Computed values

According to r2SCAN with HSE06 band edges, a vacant Sc site in Sc4In2O9 in P-3c1, #165 (crystallographic site 4d, x/a = 1/3, y/b = 2/3, z/c = 0.31) has a zero phonon line (electron capture at charge -2) of 3.55 eV, a relaxation energy (electron capture at charge -2) of 1.18 eV, a mean phonon energy (electron capture at charge -2) of 59 meV, a lower bound on the Huang Rhys factor (electron capture at charge -2) of 20.2, a classical barrier to nonradiative capture (electron capture at charge -2) of 1.18 eV and an emission peak if radiative (electron capture at charge -2) of 2.37 eV. At the r2SCAN with HSE06 band edges level, a F-for-O substitution in CuInW2O8 in C2/c, #15 (8f site at (0.13, 0.32, 0.1)) shows a zero phonon line (hole capture at charge 0) of 1.21 eV, a relaxation energy (hole capture at charge 0) of 0.39 eV, a mean phonon energy (hole capture at charge 0) of 65 meV, a lower bound on the Huang Rhys factor (hole capture at charge 0) of 5.9, a classical barrier to nonradiative capture (hole capture at charge 0) of 0.45 eV and an emission peak if radiative (hole capture at charge 0) of 0.83 eV.